Simulation summary

* Al substituting for Ti at the coherent interface of C54 TiSi2(001) with O-terminated α-quartz SiO2(0001), one solute atom per 0.59 nm², matched at 1:1 surface cells, rotated by 0.1°, SiO2 strained by -2.9% and -3.4%, with a the shortest axis and c the longest: r²SCAN (remark: not checked against measurements; an idealized interface, with no sites tried inside the SiO2; the fracture surfaces are metastable; the host has moments that may be an artifact; the conductor would break within itself first; the bare oxygen-rich face may have a lower form) free-surface segregation energy from a substitutional site in bulk TiSi$_2$ (negative if bound), solute on the TiSi$_2$ fracture surface -3.16 eV